compound & space group & functional & enthalpy of formation [eV per atom] \\
\hline
monoclinic rubidium silver uranium chloride Rb3Ag2UCl9 & C2/m & r2SCAN+U & -1.78 \\
GdPd$_{2}$Cd & P6$_{3}$/mmc, #194 & r²SCAN & -0.73 \\
cubic palladium gold telluride Pd6AuTe & Fm-3m & r²SCAN & -0.15 \\
Tl$_{3}$Sc$_{3}$PaSe$_{8}$ & R$\bar{3}$m, #166 & r2SCAN+rVV10 & -1.47 \\
V$_{3}$WMn$_{4}$ & Pmmm, #47 & r²SCAN & -0.09 \\
Tl2YNpCl8 & P2/m & r2SCAN+rVV10 & -2.07 \\
AgAlBr$_{2}$Cl$_{2}$ & P1, #1 & r2SCAN+rVV10 & -1.22 \\
Mg$_{2}$ZnGa$_{5}$ & Pbam, #55 & r²SCAN & -0.04 \\
La$_{3}$SnGe & Fmmm, #69 & r²SCAN & -0.80 \\
Sr$_{4}$AsPBr$_{2}$ & P2/m, #10 & r2SCAN+rVV10 & -1.84 \\
Ba$_{2}$PaO$_{4}$ & Pbam, #55 & r²SCAN & -3.33 \\
La4GeBiTe2 & P2/m & r2SCAN+rVV10 & -1.55 \\
Mg$_{2}$Hf$_{2}$Pt$_{3}$ & R$\bar{3}$m, #166 & r²SCAN & -0.96 \\
CoIr$_{3}$ & I4/mmm, #139 & r²SCAN & 0.00 \\
YbMnRhGe2 & I-4m2 & r²SCAN & -0.72 \\
CsTl$_{2}$NpBr$_{8}$ & P2/m, #10 & r2SCAN+rVV10 & -1.31 \\
FrFe2S3 & Cmcm & r2SCAN+rVV10 & -0.93 \\
Y$_{2}$TiS$_{5}$ & Pnma, #62 & r²SCAN & -2.02 \\
Hf$_{5}$Rh$_{4}$Zn & P4/mmm, #123 & r²SCAN & -0.75 \\
Ba4La2Ti3Nb2O18 & R-3m & r²SCAN & -3.39 \\
Tl2Pm2US6 & C2/m & r2SCAN+rVV10 & -1.69 \\
FeV(PO4)2F2 & P-1 & r2SCAN+U & -2.37 \\
K2LiVBr6 & C2/m & r2SCAN+U+rVV10 & -1.57 \\
Ca2ThNpN4 & P2/m & r²SCAN & -1.56 \\